First-principles data

| Formula | Symmetry | System | Functional | Mean distance to the nearest neighbour [Å] | Mean distance from the Ta site to its 8 nearest neighbours [Å] |
|---|---|---|---|---|---|
| trigonal HfTa<sub>2</sub>O<sub>6</sub> | P-3m1, trigonal | in the unit cell of HfZr<sub>2</sub>O<sub>6</sub> | DFT-PBE | 2.194 | 2.197 |